Computed values

| Crystal | Symmetry | Case | Theory | Atomic volume [Å³ per atom] |
|---|---|---|---|---|
| Cu3Ag5 | I4mm | -1% axial strain in the [100] direction | PBEsol | 14.7 |
| BiGa2Pd8 | C2/m | - | PBEsol | 15.4 |
| SnZrHf2S8 | P-1 | P-1 ordering | SevenNet-l3i5+D3(BJ) (machine-learned potential) | 21.9 |
| CoRu4WNb2 | C2/m | - | r2SCAN | 14.5 |
| Hg2SiTe4 | C2 | - | PET-MAD-S 1.6 (machine-learned potential) | 32.8 |
| Al4Pd2Sc3 | P-6 | - | rev-vdW-DF2 | 17.9 |
| Li3Ge | Fm-3m | - | LDA | 13.8 |
| Ag2Cd3Sn | C2/m | - | PBEsol | 20.0 |